When beta-MoGe2(103) surface in I4/mmm is calculated with r2SCAN, the specific surface energy is 1.71 J/m2.
We ran r2SCAN on tetragonal yttrium nickel gallium germanide YNiGa3Ge(001) surface in I4mm (ISPIN = 1) and found that its specific surface energy is 1.00 J/m2.
We ran r2SCAN on rhombohedral cesium potassium yttrium hydride Cs2KYH6(11-20) surface in R-3m (remark: perhaps lowered by a distortion) and found that its specific surface energy is 0.20 J/m2.
We ran r2SCAN on the (20-21) surface of C14 ZrAl2 in P63/mmc and found that its specific surface energy is 1.75 J/m2.
We ran r2SCAN+rVV10 on tetragonal magnesium zinc oxide Mg3ZnO4(100) surface in I4/mmm and found that its specific surface energy is 1.21 J/m2.
We ran r2SCAN on monoclinic LiIrSi2O6(110) surface in C2/c and found that its specific surface energy is 1.47 J/m2.
When monoclinic scandium gallium aluminum oxide Sc2GaAlO6(112) surface in P2_1/c is calculated with r2SCAN, the specific surface energy is 1.53 J/m2.
When the (112) surface of CaGa3Si in I4mm is calculated with r2SCAN, the specific surface energy is 0.60 J/m2.
We ran r2SCAN on monoclinic Ag20Bi3TcOF31(010) surface in Cm (remark: perhaps lowered by a distortion) and found that its specific surface energy is 0.61 J/m2.
When tetragonal La3CS2(110) surface in I4/mmm is calculated with r2SCAN+rVV10, the specific surface energy is 0.66 J/m2.
When orthorhombic Ti3TaO3N(031) surface in Amm2 is calculated with r2SCAN, the specific surface energy is 2.08 J/m2.
We ran r2SCAN on monoclinic lithium aluminum fluoride LiAlF4(011) surface in P2_1/c and found that its specific surface energy is 0.61 J/m2.